Crystal & System & Theory & Remark & Grafting energy per molecule from the vapour onto the ungrafted surface (favourable when negative) [eV] \\
\hline
clean copper (111) surface & ordered monolayer of the thiol C12H10S (R-SH → RS* + ½ H2, R = biphenyl-4-yl), 2-molecule cell, 5.21 molecules/nm² & BEEF-vdW on rev-vdW-DF2 geometries & not checked against measurements; without the metal adatoms that real thiolates bind & -0.45 \\
α-Al$_{2}$O$_{3}$ (surface orientation (0001), no adsorbates) & ordered monolayer of the phosphonic acid C11H25O4P (R-PO(OH)2 → RPO3H* + H*, R = 11-hydroxyundecyl, H* on a surface anion), 1-molecule cell, 2.56 molecules/nm² & r2SCAN+rVV10 on rev-vdW-DF2 geometries & not checked against measurements; protons moved, so the layer isn't quite the equation's product; includes a rearrangement of the surface & -5.42 \\